DFT results

- CsAgCo₂Cl₈ (cesium silver cobalt chloride) (P1): r2SCAN+U+rVV10 Néel temperature TN 34 K, mean-field ordering temperature 58 K, TCW -69 K, bandwidth of the spin-wave dispersion 8.5 meV, maximum magnon propagation speed 6.8 km/s, minimum spin-wave velocity 1.4 km/s
- intermetallic AgAl₂ (P-3m1): r2SCAN meta-GGA (remark: metallic, and in good metals electrons carry most of the heat) electronic thermal conductivity from the Wiedemann–Franz law at 300 K 150 W/m-K, B/G ratio 2.07, longitudinal sound velocity vL 5.46 km/s, transverse wave speed cT 2.96 km/s, Debye-averaged speed of sound 3.30 km/s, θD 387 K, minimum phonon thermal conductivity 0.98 W/m-K
- FeGeOS (P2₁2₁2₁): HSE06 hybrid DFT computed Eg 2.25 eV
- Ca₂NiPt₃Sb₄ (calcium nickel platinum antimonide) (P-4m2): r2SCAN meta-GGA cell volume per atom 22.1 A^3/atom